Computed values

* Pt4Al (I4/m): PBEsol formation energy per atom -0.46 eV atom⁻¹
* tetragonal Sc₂CoGa (P4/mmm): r²SCAN formation energy per atom -0.55 eV atom⁻¹